Calculated properties

formula & symmetry & theory & result \\
\hline
Cs$_{2}$BeSiS$_{4}$ & C2, no. 5 & r2SCAN+rVV10 & lowest zone-centre optical mode frequency 47 cm^-1; frequency of the highest optical mode at the Γ point (LO–TO splitting included) 605 cm^-1 \\
vanadium antimonate (VSbO$_{4}$) & P2$_{1}$/m, no. 11 & r2SCAN+rVV10 & lowest zone-centre optical mode frequency 45 cm^-1; frequency of the highest optical mode at the Γ point (LO–TO splitting included) 974 cm^-1; smallest principal static dielectric constant 6.34 \\
I-copper tungsten sulfide & - & r2SCAN+rVV10 & lowest zone-centre optical mode frequency 98 cm^-1; frequency of the highest optical mode at the Γ point (LO–TO splitting included) 462 cm^-1 \\
RbAg$_{2}$Sc$_{3}$Te$_{6}$ & C2/m, no. 12 & r2SCAN+rVV10 & lowest zone-centre optical mode frequency -18 cm^-1; frequency of the highest optical mode at the Γ point (LO–TO splitting included) 264 cm^-1 \\
defect chalcopyrite mercury gallium telluride & I-4, no. 82 & r2SCAN+rVV10 & lowest zone-centre optical mode frequency 42 cm^-1; frequency of the highest optical mode at the Γ point (LO–TO splitting included) 225 cm^-1 \\
MgCdSi$_{2}$As$_{4}$ & P222$_{1}$, no. 17 & r2SCAN+rVV10 & lowest zone-centre optical mode frequency 45 cm^-1; frequency of the highest optical mode at the Γ point (LO–TO splitting included) 422 cm^-1 \\
Lu$_{2}$AgBiTe$_{2}$ & P-3m1, no. 164 & r2SCAN+rVV10 & lowest zone-centre optical mode frequency 43 cm^-1; maximum vibrational wavenumber 152 cm^-1 \\
AgGa2O4H & R-3m & r2SCAN+rVV10 & lowest zone-centre optical mode frequency 39 cm^-1; frequency of the highest optical mode at the Γ point (LO–TO splitting included) 1905 cm^-1; average frequency of the IR-active modes 312 cm^-1 \\
cadmium phosphorus triselenide (Cd$_{2}$P$_{2}$Se$_{6}$) & R-3, no. 148 & r2SCAN+rVV10 & lowest zone-centre optical mode frequency 29 cm^-1; frequency of the highest optical mode at the Γ point (LO–TO splitting included) 461 cm^-1 \\
α-TeO2 & P41212 & r2SCAN+D4 & lowest zone-centre optical mode frequency 58 cm^-1; frequency of the highest optical mode at the Γ point (LO–TO splitting included) 802 cm^-1; smallest principal static dielectric constant 20.29 \\
strontium bromoiodide (SrIBr) & Pnma, no. 62 & r2SCAN+rVV10 & lowest zone-centre optical mode frequency 55 cm^-1; frequency of the highest optical mode at the Γ point (LO–TO splitting included) 170 cm^-1; average frequency of the IR-active modes 93 cm^-1 \\
CsYZnTe$_{3}$ & Cmcm, no. 63 & r2SCAN+rVV10 & lowest zone-centre optical mode frequency 30 cm^-1; frequency of the highest optical mode at the Γ point (LO–TO splitting included) 203 cm^-1 \\
PbBrCl$_{3}$ & C2/m, no. 12 & r2SCAN+rVV10 & lowest zone-centre optical mode frequency 25 cm^-1; frequency of the highest optical mode at the Γ point (LO–TO splitting included) 319 cm^-1 \\
bismuth oxysulphide (Bi$_{2}$O$_{2}$S) & Pnnm, no. 58 & r2SCAN+D4 & lowest zone-centre optical mode frequency 15 cm^-1; frequency of the highest optical mode at the Γ point (LO–TO splitting included) 548 cm^-1; average frequency of the IR-active modes 54 cm^-1 \\
AlF3 & I4132 & r2SCAN+rVV10 & lowest zone-centre optical mode frequency 94 cm^-1; frequency of the highest optical mode at the Γ point (LO–TO splitting included) 728 cm^-1 \\
Na2Be3Al2F14 & P21/m & r2SCAN+rVV10 & lowest zone-centre optical mode frequency -44 cm^-1; frequency of the highest optical mode at the Γ point (LO–TO splitting included) 947 cm^-1 \\
BaAgBr3 & Cmcm & r2SCAN+rVV10 & lowest zone-centre optical mode frequency 31 cm^-1; frequency of the highest optical mode at the Γ point (LO–TO splitting included) 178 cm^-1; average frequency of the IR-active modes 55 cm^-1 \\
tungsten(IV) selenide (WSe$_{2}$) & P-6m2, no. 187 & r2SCAN+rVV10 & lowest zone-centre optical mode frequency 174 cm^-1; frequency of the highest optical mode at the Γ point (LO–TO splitting included) 309 cm^-1; average frequency of the IR-active modes 250 cm^-1 \\
Ba(BH$_{4}$)Br & R3m, no. 160 & r2SCAN+rVV10 & lowest zone-centre optical mode frequency 103 cm^-1; frequency of the highest optical mode at the Γ point (LO–TO splitting included) 2404 cm^-1; average frequency of the IR-active modes 116 cm^-1 \\
Nb2O4(TeO3) & P212121 & r2SCAN+D4 & lowest zone-centre optical mode frequency 27 cm^-1; frequency of the highest optical mode at the Γ point (LO–TO splitting included) 954 cm^-1; smallest principal static dielectric constant 19.56 \\
ZrTi$_{3}$H$_{4}$ & Cmmm, no. 65 & DFT-PBEsol & lowest zone-centre optical mode frequency 145 cm^-1; maximum zone-center phonon frequency without the nonanalytic correction 1425 cm^-1; ν(H) for oscillation in unison with its own images 1312 cm^-1 \\
beryllium diphosphate (Be$_{2}$P$_{2}$O$_{7}$) & C2/m, no. 12 & r2SCAN+rVV10 & lowest zone-centre optical mode frequency 112 cm^-1; frequency of the highest optical mode at the Γ point (LO–TO splitting included) 1338 cm^-1 \\
NaAcRh4 & F-43m & DFT (r2SCAN) & lowest zone-centre optical mode frequency 75 cm^-1; maximum zone-center phonon frequency without the nonanalytic correction 234 cm^-1 \\
disodium peroxide (Na$_{2}$O$_{2}$) & Pa-3, no. 205 & r2SCAN+rVV10 & lowest zone-centre optical mode frequency -111 cm^-1; frequency of the highest optical mode at the Γ point (LO–TO splitting included) 892 cm^-1 \\